r2SCAN gives the (110) surface of ScNbO4 in C2/c (9.0 Å film) an ionisation energy of 6.3 eV.

HISS gives a neutral Mg vacancy in a sheet of Sn₃MgO₄ (32-atom cell) (remark: doubtful) an ionisation energy of 6.1 eV.

PBEsol gives Te substituting for Se in a sheet of Hf2S3Se (1 in 6) an ionisation energy of 5.9 eV.

r2SCAN predicts that the YHOS (010) surface in P2₁/m (5.8 Å film) has an ionisation energy of 5.0 eV.

rVV10 gives a sheet of HfSn2S2Se4 in C2/m (1 layer) an ionisation energy of 6.0 eV.

r2SCAN gives the (001) surface of CsInBr2 in C2/c (16.7 Å film) an ionisation energy of 4.6 eV.

HSE06 gives the HgAg₂SiS₃Te (010) surface in Cm (11.9 Å film) an ionisation energy of 6.3 eV.

HSE06 gives the (010) surface of Pb5CdS6 in C2/m (12.3 Å film) an ionisation energy of 5.0 eV.

r2SCAN gives the Y₂CN₂O₂ (112̄0) surface in P3̄m1 (5.5 Å film) an ionisation energy of 4.5 eV.

HLE17 predicts that a two-dimensional (2D) nanosheet of BiMgSrI in R3̄m (2 layers) has an ionisation energy of 6.1 eV.

SOGGA predicts that the Al₂GeSe (110) surface in I4̄2d (4.1 Å film) has an ionisation energy of 5.2 eV.

HSE06 predicts that the BSi₂As (110) surface in I4̄2d (3.6 Å film) has an ionisation energy of 5.1 eV.